Simulation summary

compound, space group, theory, stiffness matrix element C33 [GPa], stiffness matrix element C44 [GPa], Poisson's ratio ν_H in the Hill approximation, longitudinal sound speed in the polycrystalline material [km/s], transverse sound velocity v_t of the polycrystalline aggregate [km/s], elastic-constant Debye temperature T_D [K]
tetragonal CsIF, "I4/mmm, No. 139", HSE06, 50.89, 3.78, 0.344, 2.416, 1.179, 120.4